crystal; case; theory; remark; log10 of the forward rate constant in s⁻¹ (200 °C); log10 of the forward rate constant in s⁻¹ (300 °C); log10 of the forward rate constant in s⁻¹ (400 °C); log10 of the backward rate constant in s⁻¹ (300 °C, per site at unit coverages)
bond-breaking step HCOOH* → CHOH* + oxygen adatom on molybdenum (110) with a preadsorbed C6H6 density of 1.7 nm⁻²; lateral cell area: 1.75 nm²; harmonic transition-state theory on r2SCAN+rVV10//rev-vdW-DF2; "the same calculation in rev-vdW-DF2 missed its lab check on clean surfaces' barriers; the barrier may be too high, as the path starts above the reactants' lowest state"; 9.0; 9.8; 10.4; -1.4